crystal; case; method; EA [eV]
mullite-type PbAlO(BO₃); (101) surface plane, outermost layer O, subsurface B, Pb, 2 O, Pb and O, from the bulk band edges; hybrid DFT (HSE06); 3.19